Q: What does r²SCAN+SOC give for MoCr₄ [I4/m, No. 87] (remark: doubtful: the average over energy may be far from the value at the Fermi level itself, and can even change the other way)?
A: The DOS within ~0.4 eV of EF is 0.696 states/eV per atom.